Computed values

We ran PBEsol on the Sc-La-Y-Ag compound ScLaYAg [P4mm, tetragonal] and found that its volume per atom is 26 Å³/atom.